sulvanite-type Cu₃TaS₄ by HSE06 => calculated Eg (direct) 3.43 eV